DFT results

CaCu2Te2 (P-3m1, trigonal); HSE06 hybrid DFT; computed smallest direct gap: 2.197 eV